Computed values

polar orthorhombic Hf0.5Zr0.5O2 (space group 29) with cation-site Mg at 6.25% and compensating O vacancies on 3.12% of the O sublattice (epitaxially strained to the (111) plane of the polar phase at -2% biaxial strain, in its own lowest-energy orientation, single Hf15Zr15Mg2O62 SQS) was studied in r2SCAN+rVV10, where its effective coordination number of magnesium equals 5.4, its mean bond distance of Mg to its bonded neighbours equals 2.075 Å, its effective coordination number of hafnium equals 6.6, its mean bond distance of Hf to its bonded neighbours equals 2.111 Å, its effective coordination number of zirconium equals 6.6 and its mean bond distance of Zr to its bonded neighbours equals 2.129 Å.

Within ωB97M-V/C-PCM//B3LYP-D4, aqueous silicon–hydrogen bond oxidation in the SiH(SiH3)2–H cluster model of Si with H2O2 as the oxidizer (reactants plus 4 explicit H2O, etchant conc. 1 M, multistep oxidative route) (remark: this method missed its lab check) is found to have a Gibbs free energy barrier at 25 °C (largest rise from the reactants or any preceding minimum) of 146.3 kJ/mol and a log10 of the Eyring rate constant per bond (s⁻¹) at 25 °C and 1 M etchant of -12.8.